{"compound": "amorphous Ta2O5 capacitor with TiN(001) electrodes and 5.2 excess O atoms per nm²", "system": "N on O's site (2.0 Å into the amorphous Ta2O5 from the electrode's outer plane; nearest its centre are N at 0.0 Å, Ti at 1.8 Å and Ta at 1.9 Å) in a stack", "method": "PBEsol on r2SCAN geometries", "remark": "atoms' shifts narrowly missed their lab check; one small model of the interface", "initial-state Ti 2p binding-energy shift caused by the defect (one atom 3.3 Å from the defect's centre) [eV]": -0.02, "initial-state O 1s binding-energy shift caused by the defect (one atom 3.4 Å from the defect's centre) [eV]": -0.18, "initial-state O 1s binding-energy shift caused by the defect (one atom 3.5 Å from the defect's centre) [eV]": -0.03, "initial-state Ti 2p binding-energy shift caused by the defect (one atom 3.7 Å from the defect's centre) [eV]": -0.03}